Compound & Symmetry & System & Functional & Length of the defect's Al-N bond [Å] \\
\hline
wurtzite zinc(II) oxide & P6$_{3}$mc & aluminum-for-zinc substitution next to a nitrogen-for-oxygen substitution ($\mathrm{Al_{Zn}}$–$\mathrm{N_{O}}$), Cs geometry, charge q = 0 & RPBE at r²SCAN's lattice & 1.807 \\